| crystal | case | functional | remark | mean phonon-defect scattering rate from the force-constant change alone (2 THz) [ns⁻¹] | mean phonon-defect scattering rate from the force-constant change alone (3 THz) [ns⁻¹] | mean phonon-defect scattering rate from the force-constant change alone (4 THz) [ns⁻¹] | mean phonon-defect scattering rate from the force-constant change alone (6 THz) [ns⁻¹] | mean phonon-defect scattering rate from the force-constant change alone (8 THz) [ns⁻¹] | mean phonon-defect scattering rate from the force-constant change alone (12 THz) [ns⁻¹] |
|---|---|---|---|---|---|---|---|---|---|
| 4H-silicon carbide | Mn_Si center, 4H, Si(k) site, charge state +1, 2 unpaired electrons, free-carrier scattering neglected, defect concentration 1 × 10²⁰ cm⁻³ | PBEsol (partly with r2SCAN force constants) + T-matrix and Boltzmann transport | the same calculation in r2SCAN missed its lab check on dopants that give free carriers; the defect's scattering is probably a little low; leaves out scattering by the defect's spin or reorientation; from a small supercell, whose images affect the defect strongly | 0.11 | 0.55 | 1.7 | 9.4 | 68 | 48 |